{"compound": "ZrMoSe2Te2", "space_group": "Pm", "system": "neutral Se-on-Te antisite (3-fold site), 24-atom cell, from the pure elements", "method": "PET-MAD-S 1.6 (machine-learned potential)", "remark": "doubtful: it includes the strain energy of another functional's geometry", "ΔEf [eV]": -0.63}
{"compound": "NbWSe2Te2", "space_group": "P-6m2, #187", "system": "neutral Te_Se center, 24 atoms per supercell, pure elements as reference", "method": "rVV10", "ΔEf [eV]": 0.61}
{"compound": "InGaAl2N4", "space_group": "P-42m, #111", "system": "neutral Ga_In center, 32 atoms per supercell, pure elements as reference", "method": "DFT (LDA)", "ΔEf [eV]": -1.44}
{"compound": "AgInTe2", "space_group": "I-42d", "system": "neutral Te vacancy, 32-atom cell, from the pure elements", "method": "DFT (r2SCAN)", "ΔEf [eV]": 1.98}